Computed values

When L12 TaRh3 (Pm-3m) is calculated with r²SCAN, the unscreened Drude plasma energy is 5.64 eV, the energy of the lowest plasmon mode is 10.10 eV, the solar absorptivity of the opaque material is 40 %, the visible light transmission (VLT) through a 10 nm film is 10 % and the average interband ε₂ between 800 and 2500 nm is 29. We ran r²SCAN on intermetallic Y$_{2}$NiRuZn (Imm2) and found that its unscreened Drude plasma energy is 3.51 eV, its smallest principal Drude plasma energy ħω_p is 3.14 eV, its energy of the lowest plasmon mode is 13.05 eV, its solar absorptivity of the opaque material is 42 %, its visible light transmission (VLT) through a 10 nm film is 23 % and its hyperbolic window width is 0.00 eV. We ran r²SCAN on intermetallic Mg$_{6}$AgAl$_{2}$ (P$\bar{6}$2m) and found that its unscreened Drude plasma energy is 5.71 eV, its smallest principal Drude plasma energy ħω_p is 5.19 eV, its energy of the lowest plasmon mode is 11.50 eV, its −ε$_{1}$/ε$_{2}$ at 633 nm is 1.3, its solar absorptivity of the opaque material is 18 % and its visible light transmission (VLT) through a 10 nm film is 15 %. We ran r²SCAN on intermetallic Sc$_{2}$IrPtGa$_{4}$ (Amm2) and found that its unscreened Drude plasma energy is 4.45 eV, its smallest principal Drude plasma energy ħω_p is 3.88 eV, its energy of the lowest plasmon mode is 16.03 eV, its −ε$_{1}$/ε$_{2}$ at 633 nm is 0.17, its solar absorptivity of the opaque material is 43 % and its visible light transmission (VLT) through a 10 nm film is 28 %.